Calculated properties

Task: estimate the r2SCAN+rVV10//rev-vdW-DF2 result for the reaction CH3CO* → CH3* + CO* on Ru(10-15) (remark: the same calculation in rev-vdW-DF2 missed its lab check).
Answer: activation energy from the adsorbed reactant 0.70 eV

Task: estimate the rev-vdW-DF2 result for the reaction Mo(CH2CHCH2)Cp(CO)2* → Mo(cyclo[CCHCHCHCH])(CH2CHCH2)(CO)2* + H* on Mo(110) (remark: this method missed its lab check; it probably has a faster way to split).
Answer: activation energy from the adsorbed reactant 0.95 eV and apparent activation barrier, referenced to the gas-phase reactant -4.22 eV

Task: estimate the optB88-vdW//rev-vdW-DF2 result for decomposition of adsorbed Rh(C₂H₄)₂ to adsorbed Rh(C₂H₄) and adsorbed C₂H₄ on the Rh(211) surface (remark: the same calculation in rev-vdW-DF2 missed its lab check; a pose with a barely broken bond is lower; the barrier may be too low, as DFT didn't follow the whole path; an earlier saddle may be higher).
Answer: activation energy from the adsorbed reactant 0.49 eV